LAK on r²SCAN geometries run on a-InGaZnO4 at a low density of 5.53 g/cm³, O atom (bonded to 3 In and 1 Ga at 1.92 to 2.27 Å), undefected host, quenched structure no. 3 (remark: such values missed their lab check; a learned potential made the glass) finished: quadrupole coupling C_Q of ¹⁷O = 1.41 MHz
r²SCAN run on amorphous In-Ga-Zn oxide (In:Ga:Zn = 2:1:1), O atom (neighbours Ga at 1.93 Å (which has 5 O), Zn at 1.98 Å (4 O), In at 2.25 Å (5 O), In at 2.37 Å (5 O); 2.55 Å from the defect) at an O vacancy (charge 0; the missing O was bonded to 1 In, 1 Ga and 1 Zn; nearest metals Ga at 1.4 Å, In at 1.8 Å, Zn at 2.0 Å, In at 3.6 Å and In at 3.8 Å) (remark: such values missed their lab check; a learned potential made the glass; the sign means little, as η is near 1) finished: quadrupole coupling C_Q of ¹⁷O = -3.53 MHz, field-gradient asymmetry η = 0.91
r²SCAN run on In-Ga-Zn oxide (amorphous, 3:1:2 metal atomic ratio), O atom (bonded to 1 In and 2 Ga; 3.28 Å from the defect) at interstitial H (charge +1; as a hydroxyl; nearest metals In at 2.6 Å, In at 2.7 Å, In at 2.7 Å, Zn at 2.9 Å and Ga at 3.0 Å) (remark: such values missed their lab check; a learned potential made the glass; the structure isn't a minimum in HSE06) finished: quadrupole coupling C_Q of ¹⁷O = 5.42 MHz, field-gradient asymmetry η = 0.35
LAK on r²SCAN geometries run on amorphous In-Ga-Zn oxide (In:Ga:Zn = 4:2:3), O atom (bonded to 2 In and 1 Ga; 2.85 Å from the defect) at an O vacancy holding one H (charge +1; as H on metal; the missing O was bonded to 3 In and 1 Zn; nearest metals In at 1.9 Å, Zn at 2.0 Å, In at 2.5 Å, In at 3.1 Å and Zn at 3.5 Å) (remark: such values missed their lab check; a learned potential made the glass) finished: quadrupole coupling C_Q of ¹⁷O = 3.55 MHz